When Cu incorporated on the Al sublattice in B20 AlPd (1 in every 16 substituted) is calculated with r²SCAN, the substitutional energy is 1.75 eV.
When Sn incorporated on the Ti sublattice in Ti2CaO4 (space group Cmcm, #63) (1 in every 12 substituted) is calculated with r2SCAN+SOC (remark: doubtful: it includes the strain energy of another functional's geometry), the substitutional energy is 5.69 eV.